Calculations on B6 Sc1 Ta1 Zr1 [Amm2] with DFT-r2SCAN yield a shear modulus of 244 GPa and a Young's modulus of 553 GPa. With r2SCAN+rVV10, we obtain for Al2Si3O8(OH)2·H2O [P1] an energy of formation of -2.51 eV per atom.